[our DFT code (PBE-D4)] ATS-SiO₂ (330 K, 3 bar), 5% Cl2 in N2, emptied to 0.02 bar: working capacity = 1.39 mmol/g
[VASP (PBE-D3)] AlAsO₄ (framework type CAN) at T = 395 K and p = 8 bar, 10% SF6 in N2, emptied to 0.02 bar: working capacity = 0.477 mmol/g, share released = 74.5 %
[VASP (PBE-D3)] ATS-BPO₄ (380 K, 8 bar), 5% Cl2 in N2, emptied to 0.02 bar: working capacity = 0.699 mmol/g